Simulation summary

Task: estimate the HSE06 result for an As dangling bond (backed by two Ga and one As) with added NH2 near the interface of Al2O3 on As-terminated GaAs(001) (1.2 Å deep in GaAs, measured from interface 2, its As-terminated (001) bottom face adjoining Al₂O₃) (remark: one site in one model; the site was built around H, so may be tight; a lower structure may be missing; the passivant also bonds to other atoms; not checked against measurements).
Answer: E_bind (>0 = bound) relative to free NH₂•, charge -1 before and after 1.12 eV, energy released on binding a free NH₂ radical, E_F at the VBM of GaAs 2.41 eV, energy to remove the bound NH₂ as a free radical, with E_F at mid-gap of GaAs 1.79 eV and E_b (positive = bound) vs. free NH₂ radical, E_F = E_CBM of GaAs 1.16 eV